When a GaS/ZnPS$_{3}$ van der Waals heterostructure is calculated with HSE06 with r²SCAN's spin-orbit shift, the theoretical energy gap of the bottom layer is 3.43 eV and the theoretical energy gap of the top layer is 3.30 eV.

When a PtSe$_{2}$/HfNCl van der Waals heterostructure is calculated with HSE06 with r²SCAN's spin-orbit shift, the theoretical energy gap of the bottom layer is 3.37 eV and the theoretical energy gap of the top layer is 1.74 eV.

When a GaS/WS$_{2}$ van der Waals heterostructure is calculated with HSE06 with r²SCAN's spin-orbit shift, the theoretical energy gap of the bottom layer is 2.04 eV and the theoretical energy gap of the top layer is 3.30 eV.

We ran HSE06 with r²SCAN's spin-orbit shift on a GaS/PtTeSe van der Waals heterostructure and found that its theoretical energy gap of the bottom layer is 1.13 eV and its theoretical energy gap of the top layer is 3.30 eV.